{"compound": "detachment of acac from BH2 in BH2OC(CH3)(CHC(CH3)(O))* on Ru(0001), with both fragments remaining adsorbed", "system": "acac: acetylacetonate", "method": "r2SCAN+rVV10//rev-vdW-DF2", "remark": "not checked against measurements", "Δ_rE for separately adsorbed species [eV]": 0.39}
{"compound": "the reaction MoF5* → MoF4* + F* on Mo(110) precovered with 23.2 B per nm²", "system": "1.12 nm² cell", "method": "optB88-vdW//rev-vdW-DF2", "remark": "this method puts whole depositions too far uphill; a ligand has nearly left the adsorbed molecule; an adsorbed state may be short-lived", "Δ_rE for separately adsorbed species [eV]": -1.25}
{"compound": "amorphous SiO2 with 4.1 Si-CH3 per nm²", "system": "reaction Ru(tmm)(CO)3 → Ru(tmm)(CO)2* + CO (Ru(tmm)(CO)3 = tricarbonyl(trimethylenemethane)ruthenium), 1.45 nm² cell", "method": "optB88-vdW//r2SCAN+rVV10", "remark": "not checked against measurements; may include the release of crowding strain; one patch of a glass that a learned potential made; the slab may have a lower form", "ΔE_rxn (separated reactants → adsorbed products) [eV]": 0.67, "reaction energy from the separated reactants to the separated products [eV]": 0.97, "gaseous product desorption energy [eV]": 0.31}